Within r2SCAN+rVV10, RuCs2Cl4F2 (I4/mmm) is found to have a me* in the ab plane of 37 m_0 and an electron mass parallel to the c-axis of 18 m_0.

Within r2SCAN+rVV10, LuNaP2Se6 (P-31c) is found to have a me* in the ab plane of 1.1 m_0 and an electron mass parallel to the c-axis of 6.0 m_0.